First-principles data

Ba3Zr2O7 [I4/mmm] / an optimally tuned hybrid with spin-orbit coupling / calculated band gap 5.33 eV
MgCd₄Te₅ [I4̄] / HSE06 / calculated band gap 1.92 eV
Nd₄Ni₃MnO₁₂ [P1̄] / r2SCAN+U (remark: 4f levels left out) / calculated band gap 0.53 eV
Fe₄Ni₅ [P4/mmm] / r2SCAN / calculated band gap 0.00 eV
C₃S₂ [Cmce] / HSE06 / calculated band gap 2.40 eV
Ba₃Al₂As₄ [Pnma] / HSEsol / calculated band gap 1.66 eV
anti-K2NiF4-type Ca₄Bi₂O / G0W0 with spin-orbit coupling / calculated band gap 1.49 eV
AgCuGa₂Se₄ [I4̄] / HSE06 / calculated band gap 1.31 eV
Sn2Sb2Te5 [P-3m1] / r2SCAN+rVV10 / calculated band gap 0.31 eV
InSbSe₄ [P2/m] / HSE06 / calculated band gap 0.10 eV
Gd(OH)₃ [P6₃/m] / HSE06 / calculated band gap 5.45 eV
Sr₂NCl [R3̄m] / HSE06+D3 / calculated band gap 2.85 eV
Aurivillius-phase BaBi₂Ta₂O₉ [I4/mmm] / HSEsol / calculated band gap 3.58 eV
beta-Li₂TiO₃ / HSE06 / calculated band gap 4.86 eV
ZnInAsTe [R3m] / G0W0 with spin-orbit coupling / calculated band gap 0.94 eV
KLaI₄ [P2/c] / r2SCAN / calculated band gap 3.30 eV